Computed values

bare Si(100) in the p(2×2) buckled-dimer reconstruction, Si atom (bonded to H and 3 C) of intact adsorbed SiHMe3, surface coverage 0.85 nm⁻² by PBEsol ΔSCF on r2SCAN+rVV10 geometries (remark: its lab check passed, but had no case like this; less sure, as electrons probably drifted into a level that the hole pulls down) → silicon 2p3/2 ionisation energy referred to the adsorbate-free surface's vacuum level after calibration against a single measured line 105.87 eV, XPS chemical shift of Si 2p3/2 from the substrate component 1.53 eV